Simulation summary

O interstitial near the SiO₂/4H-SiC(1-100) interface, in a-SiO₂, 0.1 Å from interface 2, nearest neighbours 1 C + 2 Si (q = +2) and 2 Si (q = -2) | r2SCAN meta-GGA (remark: one site in one model; its rebonding leaves an atom further out short of a bond; its depth differs with its charge; the same calculation in HSE06 missed its lab check) | effective correlation energy U_eff at charge state 0 2.05 eV | effective correlation energy U_eff at charge state -1 -1.06 eV